{"formula": "zincblende AlAs", "sg": "F-43m", "case": "silicon-carbon pair (SiAl–CAs), lowest formation energy configuration for each q", "xc": "r²SCAN", "remark": "not checked against measurements", "Ω_rel at q = 0 [Å3]": -34.6, "rate of change of formation energy with (001) in-plane biaxial tensile strain at charge 0 [meV/%]": 172, "minimum ∂E_form/∂ε over orientations, uniaxial tension along [110] with lateral relaxation, charge state 0 [meV/%]": 80, "maximum ∂E_form/∂ε over orientations, uniaxial tension along [110] with lateral relaxation, charge state 0 [meV/%]": 89}
{"formula": "Mo(110)/amorphous Al2O3/Mo(110) with an excess of 6.2 O atoms nm⁻²", "case": "Mo atom (bonded to 3 O at 2.18 to 2.40 Å and 7 Mo at 2.63 to 3.29 Å; 3.1 Å from the defect's centre; in the electrode's outer plane) at La on Mo's site (0.6 Å outside the electrode's outer plane) in a stack", "xc": "r²SCAN", "remark": "one small model of the interface; the stack has a lower, rebuilt form", "ground-state atoms-in-molecules (AIM) charge on Mo [e]": 0.51}
{"formula": "amorphous In-Ga-Zn oxide (In:Ga:Zn = 2:1:1)", "case": "O atom (neighbours Ga at 1.89 Å (which has 5 O), In at 2.14 Å (6 O), In at 2.18 Å (6 O), In at 2.48 Å (6 O)), defect-free, quenched sample 8", "xc": "HSE06 ΔSCF on r²SCAN geometries", "remark": "not checked against measurements; a learned potential made the glass", "O 1s chemical shift in binding energy, referenced to the average of all O sites in the defect-free film [eV]": -0.07}
{"formula": "cubic Y2O3", "sg": "Ia-3", "case": "zirconium-germanium pair (ZrY–GeY), charge +1, spin 1/2, on the Y site with 6 O at a mean 2.28 Å and the Y site with 6 O at a mean 2.28 Å, about C1 symmetry, nucleus: Ge with 3 O at 1.84 to 1.90 Å, part of the defect and with the most spin", "xc": "DD-PBE0 on HSE06 geometries", "remark": "this charge is never the stable one", "⁷³Ge quadrupolar coupling constant [MHz]": -18.5, "Voronoi atomic spin population ρ [electrons]": 0.482}
{"formula": "the reactant complex of the gas-phase protolysis TaH3Cp2 + HBr → TaH2Cp2Br + H2", "case": "singlet", "xc": "ωB97M-V//ωB97X-D3(BJ)", "remark": "not checked against measurements", "enthalpy relative to the separated reactants at 298 K [kJ mol⁻¹]": -28.2}
{"formula": "MoBr4 on Si-terminated Mo3Si(110) with 5.9 I atoms per nm² preadsorbed", "case": "supercell area of 1.35 nm²", "xc": "rev-vdW-DF2", "remark": "an adsorbed state may be short-lived", "total net Bader charge summed over the adsorbate atoms [e]": -0.03, "ΔΦ_ads [eV]": 0.01, "highest harmonic vibrational frequency of the adsorbate [cm-1]": 311}
{"formula": "bare Pt(111)", "case": "Cl atom (bonded to 3 Pt of the surface; one of 2 alike) of the adsorbed product of the step SiH2Cl* → SiH2* + Cl* (earlier: SiH2Cl2 dissociates at its bond to Cl), coverage 0.94 per nm²", "xc": "r²SCAN ΔSCF on r²SCAN+rVV10 geometries", "remark": "its lab check passed, but had no case like this; the program warned about the relaxation's electronic state; the product may have lower forms", "Cl 2p3/2 core-level binding energy relative to EF (calibrated against one experimental peak) [eV]": 198.24}
{"formula": "ferroelectric orthorhombic HfO2", "case": "zirconium-scandium pair (ZrHf–ScHf), charge 0, spin 1/2, about C1 symmetry, nucleus: O with 1 Zr at 2.02 Å, 1 Hf at 2.10 Å and 1 Sc at 2.16 Å, 2.69 Å from the atom with the most spin", "xc": "HSE06", "remark": "the electron may be partly the host's own", "¹⁷O principal hyperfine coupling constant (smallest in magnitude) [MHz]": 0.95, "principal component of A(¹⁷O) with the second-largest magnitude [MHz]": 1.15, "largest-magnitude principal value of the ¹⁷O hyperfine tensor [MHz]": -17.3, "core-polarisation term of the isotropic ¹⁷O HFCC [MHz]": 4.97}
{"formula": "AlH3(N(CH3)3) adsorbed on Rh(111) precovered with 9.9 F per nm²", "case": "supercell area of 1.01 nm²", "xc": "r²SCAN+rVV10//rev-vdW-DF2", "remark": "the same calculation in rev-vdW-DF2 missed its lab check on clean surfaces; an adsorbed state may be short-lived; it may split as it lands; the slab's lower magnetic state isn't used", "Ead (negative = bound) [eV]": -4.29, "coverage-induced change in adsorption energy from the clean surface (positive if weaker) [eV]": 0.36}
{"formula": "silicon (100) surface, initially bare with p(2×2) buckled dimers, with 1.7 × 10¹⁴ I atoms/cm² adsorbed", "case": "reaction I(g) → I(surface), 1.18 nm² supercell", "xc": "r²SCAN+rVV10", "remark": "this method missed its lab check on metals", "average ΔE of reaction over the coverage range from zero to the present coverage [eV]": -3.08}
{"formula": "H/Ge(100)-(2×1) with H-Ge-Ge-H dimers", "case": "etch step (*Ge)GeCl3 → *GeCl + GeCl2(g) (GeCl2 leaving; once the site has reacted with 2 HCl), cell area 1.28 nm²", "xc": "r²SCAN+rVV10", "remark": "this method missed its lab check on desorption; may include the relief of strain in an etched pit", "ΔE for the reaction giving separated products [eV]": 1.16, "desorption energy E_des of the volatile product [eV]": 0.64}
{"formula": "reaction Co(iPr-amd)2(g) + 3/2 chd(g) → Co(s) + 21/2 C2H4(g) + 4 HCN(g)", "case": "chd: 1,3-cyclohexadiene, iPr-amd: N,N'-diisopropylacetamidinate", "xc": "r²SCAN+rVV10//rev-vdW-DF2", "remark": "this method missed its lab check, putting depositions too far uphill", "electronic energy of reaction [eV]": 14.14, "free energy of reaction, ΔGr, at 200 °C and a partial pressure of 1 bar for each gas [eV]": 3.42, "free energy of reaction, ΔGr, at 300 °C and a partial pressure of 1 bar for each gas [eV]": 1.44, "free energy of reaction, ΔGr, at 400 °C and a partial pressure of 1 bar for each gas [eV]": -0.53}
{"formula": "a single Bi adatom at a close-packed step of Ag(100)", "xc": "r²SCAN+rVV10", "first-neighbour Ag distance at the step foot [angstrom]": 2.90, "q_Bader at the step foot [e]": 0.05, "absolute Hirshfeld spin moment at the foot of the step [μB]": 0.00}
{"formula": "amorphous TiSi2O6", "case": "reaction Ti-O + NH3 → Ti-NH2 + H-O of one molecule with one Ti-O bond, at the bond with the lowest transition state found", "xc": "r²SCAN on r²SCAN+rVV10 geometries", "remark": "barely checked against measurements; a learned potential made the glass; probably about 0.2 eV too low, to judge by coupled cluster on molecules; the search is unsure in glasses with a metal; a higher saddle may lie on the way", "activation barrier ΔE‡ referenced to the molecule's most stable precursor state at the bond [eV]": 1.01}
{"formula": "a-Y2O3/a-SiO2 interface with a nearby oxygen vacancy", "case": "0.7 Å deep in a-Y2O3 from interface 1, bonded to 1 Si and 3 Y, for EF at the valence band edge of a-Y2O3 and O2 molecules as the reservoir", "xc": "HISS", "remark": "one site in one model; not checked against measurements", "E_form(q = 0) [eV]": 6.39}
{"formula": "reaction 2 NiCp2(g) + 3 Al(CH3)3(g) → Ni2Al3(s) + 69/14 CpH(g) + 61/14 CH4(g)", "xc": "CCSD(T) with measured sublimation enthalpies and rev-vdW-DF2's formation energy of the solid", "ΔHr at 298 K [eV]": -3.67}